Relaxed structures from a DFT study of CH4 adsorbed on Al/Sc-terminated Al3Sc(111) precovered with 8.6 CH3 per nm²

They can include metastable forms and reference structures, such as a clean host or a free molecule. Learned potentials proposed many of the starting structures, and made any amorphous part.

A slab (Al48C11H34Sc16), relaxed in rev-vdW-DF2 with the first 32 atoms held:
109
Lattice="11.5808 0 0 -5.7904 10.0292 0 0 0 27.5" pbc="T T F"
Sc 0 0 6
Al 2.895 0 6
Sc 5.79 0 6
Al 8.686 0 6
Al -1.448 2.507 6
Al 1.448 2.507 6
Al 4.343 2.507 6
Al 7.238 2.507 6
Sc -2.895 5.015 6
Al 0 5.015 6
Sc 2.895 5.015 6
Al 5.79 5.015 6
Al -4.343 7.522 6
Al -1.448 7.522 6
Al 1.448 7.522 6
Al 4.343 7.522 6
Al 1.448 0.836 8.364
Al 4.343 0.836 8.364
Al 7.238 0.836 8.364
Al 10.133 0.836 8.364
Sc 0 3.343 8.364
Al 2.895 3.343 8.364
Sc 5.79 3.343 8.364
Al 8.686 3.343 8.364
Al -1.448 5.85 8.364
Al 1.448 5.85 8.364
Al 4.343 5.85 8.364
Al 7.238 5.85 8.364
Sc -2.895 8.358 8.364
Al 0 8.358 8.364
Sc 2.895 8.358 8.364
Al 5.79 8.358 8.364
Al 0.039 1.637 10.677
Al 5.83 1.638 10.676
Sc 2.93 1.682 10.728
Sc 8.72 1.682 10.728
Al -1.449 4.166 10.75
Al 4.341 4.166 10.75
Al -2.881 6.646 10.736
Al 2.91 6.647 10.736
Al -4.36 9.187 10.735
Al -1.474 9.208 10.741
Al 1.43 9.187 10.734
Al 4.316 9.208 10.742
Al 1.455 4.186 10.762
Al 7.245 4.187 10.763
Sc -0.003 6.698 10.77
Sc 5.787 6.697 10.771
Al 1.329 2.399 12.962
Al 7.12 2.398 12.962
Al -1.579 7.425 13.044
Al 4.212 7.426 13.045
Sc 11.528 0 13.116
Al 2.944 0.058 13.093
Al 8.736 0.061 13.096
Al -1.396 2.628 13.089
Al 4.394 2.628 13.092
Al 0.114 5.007 13.07
Al 5.904 5.006 13.073
Al -4.384 7.671 13.054
Al 1.407 7.671 13.054
Sc -0.053 10.027 13.113
Sc 2.89 4.989 13.194
Sc 8.68 4.988 13.194
C -4.865 8.518 14.948
C 0.924 8.518 14.946
C 3.929 0.165 14.962
C 9.726 0.169 14.966
C 3.793 3.247 15.013
C 9.593 3.249 15.011
C 0.921 5.001 14.998
C 6.71 4.996 15.002
C -1.91 6.669 14.977
C 3.882 6.671 14.978
H 4.878 0.705 15.166
H 10.675 0.709 15.171
H -4.869 9.613 15.153
H 0.918 9.613 15.151
H 1.843 4.473 15.277
H 7.629 4.463 15.282
H -2.804 6.096 15.269
H 2.989 6.097 15.27
H 2.896 2.755 15.418
H 8.703 2.754 15.423
H -1.973 4.28 15.391
H 3.811 4.278 15.395
H 3.175 0.798 15.452
H 8.971 0.8 15.455
H -1.115 2.789 15.504
H 4.66 2.783 15.512
H 0.157 4.369 15.472
H 5.942 4.368 15.476
H 0.922 5.964 15.529
H 6.715 5.959 15.532
H -1.053 6.217 15.486
H 4.739 6.219 15.487
H -2.095 7.625 15.485
H 3.695 7.626 15.487
H 0.083 8.079 15.499
H 5.874 8.08 15.499
H -3.951 8.2 15.469
H 1.839 8.204 15.471
H -1.817 9.269 15.547
H 3.978 9.272 15.549
H 6.751 1.785 16.407
C 6.722 1.668 17.5
H 7.565 1.042 17.82
H 5.778 1.19 17.789
H 6.797 2.656 17.97

A slab (Al48C11H34Sc16), relaxed in rev-vdW-DF2 with the first 32 atoms held:
109
Lattice="11.5808 0 0 -5.7904 10.0292 0 0 0 27.5" pbc="T T F"
Sc 0 0 6
Al 2.895 0 6
Sc 5.79 0 6
Al 8.686 0 6
Al -1.448 2.507 6
Al 1.448 2.507 6
Al 4.343 2.507 6
Al 7.238 2.507 6
Sc -2.895 5.015 6
Al 0 5.015 6
Sc 2.895 5.015 6
Al 5.79 5.015 6
Al -4.343 7.522 6
Al -1.448 7.522 6
Al 1.448 7.522 6
Al 4.343 7.522 6
Al 1.448 0.836 8.364
Al 4.343 0.836 8.364
Al 7.238 0.836 8.364
Al 10.133 0.836 8.364
Sc 0 3.343 8.364
Al 2.895 3.343 8.364
Sc 5.79 3.343 8.364
Al 8.686 3.343 8.364
Al -1.448 5.85 8.364
Al 1.448 5.85 8.364
Al 4.343 5.85 8.364
Al 7.238 5.85 8.364
Sc -2.895 8.358 8.364
Al 0 8.358 8.364
Sc 2.895 8.358 8.364
Al 5.79 8.358 8.364
Al 0.039 1.638 10.677
Al 5.83 1.638 10.676
Sc 2.93 1.682 10.728
Sc 8.72 1.682 10.728
Al -1.449 4.166 10.749
Al 4.341 4.166 10.75
Al -2.881 6.646 10.736
Al 2.91 6.647 10.736
Al -4.36 9.187 10.734
Al -1.474 9.208 10.741
Al 1.431 9.187 10.734
Al 4.316 9.209 10.742
Al 1.455 4.187 10.762
Al 7.245 4.187 10.763
Sc -0.003 6.698 10.77
Sc 5.787 6.698 10.771
Al 1.33 2.4 12.961
Al 7.12 2.399 12.962
Al -1.579 7.425 13.044
Al 4.212 7.426 13.045
Sc 11.528 0 13.116
Al 2.945 0.059 13.093
Al 8.736 0.061 13.095
Al -1.396 2.628 13.088
Al 4.394 2.628 13.092
Al 0.115 5.007 13.07
Al 5.905 5.007 13.073
Al -4.384 7.672 13.054
Al 1.407 7.672 13.054
Sc -0.053 10.028 13.113
Sc 2.89 4.989 13.194
Sc 8.68 4.989 13.194
C -4.865 8.519 14.947
C 0.925 8.519 14.946
C 3.929 0.166 14.962
C 9.727 0.169 14.965
C 3.793 3.248 15.013
C 9.594 3.25 15.011
C 0.921 5.002 14.998
C 6.711 4.997 15.002
C -1.909 6.669 14.977
C 3.882 6.671 14.978
H 4.878 0.705 15.166
H 10.676 0.71 15.17
H -4.868 9.613 15.153
H 0.918 9.613 15.15
H 1.843 4.473 15.277
H 7.629 4.463 15.283
H -2.803 6.096 15.269
H 2.99 6.097 15.27
H 2.896 2.756 15.418
H 8.704 2.755 15.423
H -1.972 4.281 15.39
H 3.812 4.278 15.395
H 3.175 0.798 15.452
H 8.972 0.8 15.454
H -1.113 2.79 15.503
H 4.66 2.783 15.512
H 0.157 4.37 15.473
H 5.941 4.37 15.475
H 0.923 5.965 15.528
H 6.716 5.96 15.532
H -1.052 6.218 15.486
H 4.74 6.221 15.487
H -2.095 7.625 15.486
H 3.695 7.626 15.487
H 0.084 8.08 15.498
H 5.874 8.08 15.499
H -3.951 8.2 15.469
H 1.839 8.204 15.47
H -1.817 9.269 15.546
H 3.98 9.272 15.549
H 6.757 1.798 16.395
C 6.733 1.69 17.489
H 5.866 1.081 17.774
H 7.654 1.2 17.827
H 6.655 2.683 17.948

A slab (Al48C11H34Sc16), relaxed in rev-vdW-DF2 with the first 32 atoms held:
109
Lattice="11.5808 0 0 -5.7904 10.0292 0 0 0 27.5" pbc="T T F"
Sc 0 0 6
Al 2.895 0 6
Sc 5.79 0 6
Al 8.686 0 6
Al -1.448 2.507 6
Al 1.448 2.507 6
Al 4.343 2.507 6
Al 7.238 2.507 6
Sc -2.895 5.015 6
Al 0 5.015 6
Sc 2.895 5.015 6
Al 5.79 5.015 6
Al -4.343 7.522 6
Al -1.448 7.522 6
Al 1.448 7.522 6
Al 4.343 7.522 6
Al 1.448 0.836 8.364
Al 4.343 0.836 8.364
Al 7.238 0.836 8.364
Al 10.133 0.836 8.364
Sc 0 3.343 8.364
Al 2.895 3.343 8.364
Sc 5.79 3.343 8.364
Al 8.686 3.343 8.364
Al -1.448 5.85 8.364
Al 1.448 5.85 8.364
Al 4.343 5.85 8.364
Al 7.238 5.85 8.364
Sc -2.895 8.358 8.364
Al 0 8.358 8.364
Sc 2.895 8.358 8.364
Al 5.79 8.358 8.364
Al 4.376 9.208 10.633
Al 0.003 1.659 10.747
Sc 2.924 1.72 10.696
Al 5.794 1.651 10.748
Al -1.445 4.185 10.721
Al 7.26 4.186 10.748
Al -2.919 6.678 10.709
Al 2.851 6.657 10.73
Sc 5.8 6.71 10.745
Al -4.332 9.2 10.713
Sc 8.695 1.655 10.791
Al 1.468 4.17 10.755
Al 4.36 4.23 10.756
Sc -0.042 6.683 10.796
Al -1.428 9.207 10.758
Al 1.444 9.204 10.777
Al 4.245 7.646 12.828
Al 2.795 0.008 12.881
Al -1.337 2.358 13.064
Al 1.512 2.514 13.12
Al 4.453 2.469 13.05
Al 7.274 2.632 13.05
Al -0.134 4.925 13.052
Sc -2.888 5.008 13.121
Al 5.72 5.092 13.128
Al 1.474 7.404 13.083
Al 2.798 9.919 13.149
Sc 5.783 9.96 13.093
Sc 2.885 5 13.201
Al -1.56 7.667 13.16
Sc -0.007 10.027 13.228
Al -4.329 7.534 13.28
C -1.101 5.129 14.939
C 10.691 1.479 14.954
C 4.694 1.734 14.998
C 7.798 3.419 14.951
C 4.906 5.286 15.036
C 1.988 6.696 14.998
C 1.847 3.144 15.086
C -1.203 8.361 15.103
C 6.628 8.362 15.123
C 1.924 9.985 15.066
H 0.044 0.915 15.16
H 7.798 4.502 15.204
H -2.008 5.736 15.156
H 5.588 1.191 15.349
H 5.634 8.824 15.284
H 3.812 1.232 15.419
H 2.746 3.68 15.424
H 3.913 4.961 15.383
H -0.308 5.717 15.42
H 1.927 5.653 15.353
H 5 6.325 15.381
H 2.914 7.132 15.398
H -1.004 9.408 15.373
H 0.985 9.492 15.368
H 9.878 0.961 15.475
H -0.701 2.404 15.52
H 4.783 2.703 15.514
H 8.655 2.963 15.464
H 6.898 3.056 15.471
H 0.98 3.64 15.539
H -1.196 4.204 15.522
H 1.166 7.186 15.54
H -2.22 8.197 15.496
H 2.686 9.339 15.534
H 7.757 0.924 15.581
H 1.944 2.161 15.574
H 5.598 4.678 15.64
H -4.194 9.01 15.585
H 6.579 7.447 15.735
H -0.529 7.748 15.716
H 4.51 9.027 17.603
H 4.158 7.28 17.789
H 2.858 8.487 18.041
C 3.929 8.285 18.165
H 4.193 8.347 19.227

A slab (Al48C11H34Sc16), relaxed in rev-vdW-DF2 with the first 32 atoms held:
109
Lattice="11.5808 0 0 -5.7904 10.0292 0 0 0 27.5" pbc="T T F"
Sc 0 0 6
Al 2.895 0 6
Sc 5.79 0 6
Al 8.686 0 6
Al -1.448 2.507 6
Al 1.448 2.507 6
Al 4.343 2.507 6
Al 7.238 2.507 6
Sc -2.895 5.015 6
Al 0 5.015 6
Sc 2.895 5.015 6
Al 5.79 5.015 6
Al -4.343 7.522 6
Al -1.448 7.522 6
Al 1.448 7.522 6
Al 4.343 7.522 6
Al 1.448 0.836 8.364
Al 4.343 0.836 8.364
Al 7.238 0.836 8.364
Al 10.133 0.836 8.364
Sc 0 3.343 8.364
Al 2.895 3.343 8.364
Sc 5.79 3.343 8.364
Al 8.686 3.343 8.364
Al -1.448 5.85 8.364
Al 1.448 5.85 8.364
Al 4.343 5.85 8.364
Al 7.238 5.85 8.364
Sc -2.895 8.358 8.364
Al 0 8.358 8.364
Sc 2.895 8.358 8.364
Al 5.79 8.358 8.364
Al 0.04 1.637 10.677
Al 5.83 1.637 10.677
Sc 2.93 1.681 10.728
Sc 8.72 1.681 10.728
Al -1.449 4.166 10.749
Al 4.341 4.166 10.75
Al -2.881 6.647 10.736
Al 2.91 6.647 10.736
Al -4.36 9.187 10.735
Al -1.473 9.209 10.741
Al 1.43 9.187 10.735
Al 4.317 9.208 10.742
Al 1.455 4.186 10.763
Al 7.245 4.186 10.762
Sc -0.002 6.697 10.77
Sc 5.788 6.698 10.77
Al 1.33 2.399 12.963
Al 7.12 2.399 12.962
Al -1.578 7.426 13.04
Al 4.212 7.425 13.045
Sc 5.739 -0.001 13.117
Al 2.946 0.059 13.094
Al 8.737 0.058 13.094
Al -1.397 2.627 13.088
Al 4.393 2.628 13.091
Al 0.114 5.006 13.072
Al 5.903 5.006 13.069
Al -4.384 7.672 13.054
Al 1.407 7.671 13.054
Sc 5.739 10.028 13.117
Sc 2.89 4.989 13.195
Sc 8.68 4.989 13.192
C -4.864 8.515 14.95
C 0.925 8.518 14.948
C 3.934 0.165 14.966
C 9.727 0.166 14.965
C 3.796 3.246 15.014
C 9.585 3.245 15.008
C 0.918 4.997 15.002
C 6.71 5 14.995
C -1.908 6.67 14.968
C 3.881 6.668 14.977
H 4.882 0.707 15.173
H 10.674 0.709 15.172
H -4.869 9.609 15.157
H 0.921 9.612 15.155
H 1.84 4.467 15.28
H 7.633 4.474 15.276
H -2.8 6.096 15.263
H 2.986 6.096 15.27
H 2.903 2.75 15.421
H 8.691 2.751 15.415
H -1.981 4.277 15.386
H 3.812 4.277 15.395
H 3.177 0.794 15.454
H 8.968 0.794 15.454
H -1.125 2.785 15.507
H 4.668 2.785 15.508
H 0.153 4.365 15.476
H 5.947 4.366 15.471
H 0.921 5.959 15.534
H 6.711 5.963 15.524
H -1.051 6.217 15.477
H 4.737 6.215 15.487
H -2.094 7.623 15.481
H 3.696 7.624 15.487
H 0.083 8.078 15.5
H 5.875 8.075 15.501
H -3.95 8.197 15.472
H 1.839 8.199 15.47
H -1.812 9.268 15.548
H 3.982 9.269 15.548
H 9.01 4.306 17.957
H 7.764 5.589 18.041
H -2.081 6.021 18.114
C -2.83 5.274 18.403
H -2.854 5.181 19.495

A slab (Al48C11H34Sc16), relaxed in rev-vdW-DF2 with the first 32 atoms held:
109
Lattice="11.5808 0 0 -5.7904 10.0292 0 0 0 27.5" pbc="T T F"
Sc 0 0 6
Al 2.895 0 6
Sc 5.79 0 6
Al 8.686 0 6
Al -1.448 2.507 6
Al 1.448 2.507 6
Al 4.343 2.507 6
Al 7.238 2.507 6
Sc -2.895 5.015 6
Al 0 5.015 6
Sc 2.895 5.015 6
Al 5.79 5.015 6
Al -4.343 7.522 6
Al -1.448 7.522 6
Al 1.448 7.522 6
Al 4.343 7.522 6
Al 1.448 0.836 8.364
Al 4.343 0.836 8.364
Al 7.238 0.836 8.364
Al 10.133 0.836 8.364
Sc 0 3.343 8.364
Al 2.895 3.343 8.364
Sc 5.79 3.343 8.364
Al 8.686 3.343 8.364
Al -1.448 5.85 8.364
Al 1.448 5.85 8.364
Al 4.343 5.85 8.364
Al 7.238 5.85 8.364
Sc -2.895 8.358 8.364
Al 0 8.358 8.364
Sc 2.895 8.358 8.364
Al 5.79 8.358 8.364
Sc 2.895 1.656 10.731
Al 5.797 1.659 10.679
Sc 8.71 1.672 10.716
Al -1.48 4.176 10.729
Al 1.446 4.196 10.745
Al 4.316 4.168 10.688
Al -2.894 6.645 10.748
Al 2.913 6.682 10.72
Al -4.385 9.177 10.749
Al -1.464 9.204 10.719
Al 1.428 9.198 10.723
Al 0.036 1.653 10.757
Al 7.213 4.176 10.769
Sc 0 6.691 10.762
Sc 5.782 6.676 10.804
Al 4.346 9.223 10.763
Al 7.117 2.4 12.935
Al -1.457 2.644 13.038
Al 4.351 2.656 12.987
Al 0.112 4.978 13.044
Al -1.555 7.411 13.046
Al 1.398 7.697 13.029
Al -2.776 9.998 13.046
Sc 5.758 0.013 13.081
Al 8.757 0.052 13.116
Al 1.459 2.439 13.122
Sc 2.88 5.056 13.114
Al 4.212 7.466 13.054
Al -4.374 7.646 13.098
Sc 0.007 0.026 13.222
Al 5.838 4.93 13.155
Sc 8.653 4.987 13.203
C 4.043 0.257 14.902
C 1.054 5.03 14.944
C 3.858 6.544 14.942
C 0.895 8.53 14.92
C 9.447 3.244 14.954
C -1.901 6.697 14.989
C 9.555 0.063 15.058
H 4.994 0.818 15.056
C 1.104 1.776 15.079
C 6.578 4.779 15.089
C -4.757 8.325 15.052
H 0.886 9.622 15.13
H 1.997 4.497 15.192
H 3.942 5.457 15.158
H 8.494 2.834 15.321
H -2.811 6.147 15.279
H 10.517 0.511 15.361
H 1.065 0.732 15.423
H 3.318 0.938 15.361
H 6.201 3.794 15.412
H -2.012 4.256 15.373
H 7.629 4.785 15.406
H 4.745 6.955 15.441
H 5.915 8.853 15.385
H 8.811 0.71 15.548
H 2.033 2.172 15.52
H -1.355 2.677 15.481
H 0.302 4.419 15.467
H 1.083 6 15.46
H -1.054 6.223 15.501
H 2.993 6.909 15.508
H 6.743 7.345 15.546
H -2.074 7.661 15.487
H 0.053 8.088 15.466
H 1.806 8.224 15.451
H -3.898 8.828 15.516
H 3.703 9.11 15.545
H 0.3 2.317 15.589
H -1.696 9.405 15.559
H 6.097 5.54 15.718
H 4.054 3.216 16.483
C 3.826 3.413 17.539
H 3.146 4.271 17.612
H 3.349 2.53 17.982
H 4.758 3.636 18.073
